| Crystal | Case | Theory | Remark | Result |
|---|---|---|---|---|
| the aqueous reaction HF + [SiF3(SiH2BH3)]⁻ → SiF4 + [SiH3(BH3)]⁻ | undissociated molecules at 1 mol/L in pure water, no explicit solvent | ωB97M-V/SMD//B3LYP-D4 | checked against only a few measurements; the continuum hydrates HF too weakly; continuum solvation is poor at so high a charge | ΔG_rxn at 25 °C -105.6 kJ/mol; electronic reaction energy ΔE -96.4 kJ/mol |
| reaction HF + SiF3(PH2) → SiF4 + PH3 in aqueous solution | 1 M in pure H2O, no dissociation, no explicit solvent waters | r2SCAN-D4/SMD//B3LYP-D4 | checked against only a few measurements; the continuum hydrates HF too weakly | ΔG_rxn at 25 °C -105.2 kJ/mol |
| reaction between H3PO4 and Sn(OH)3(OSnF2(OH)) forming SnF2(OH)(OP(O)(OH)2) and Sn(OH)4 in aqueous solution | 1 M in pure H2O, no dissociation, no explicit solvent waters | ωB97M-V/SMD//B3LYP-D4 | checked against only a few measurements | ΔG_rxn at 25 °C -7.5 kJ/mol; electronic reaction energy ΔE 8.6 kJ/mol |
| the aqueous reaction SiF3(SiH2PH2) + H2O2 → SiF3(OSiH2PH2) + H2O | undissociated molecules at 1 mol/L in pure water, no explicit solvent | ωB97M-V/C-PCM//B3LYP-D4 | checked against only a few measurements | ΔG_rxn at 25 °C -538.8 kJ/mol |
| aqueous reaction Si(OH)2(OSiH3)(C(CH3)3) + H3PO4 → Si(OH)2(C(CH3)3)(OP(O)(OH)2) + SiH3(OH) | 1 M in pure H2O, no dissociation, no explicit solvent waters | ωB97M-V/C-PCM//B3LYP-D4 | checked against only a few measurements | ΔG_rxn at 25 °C 8.9 kJ/mol |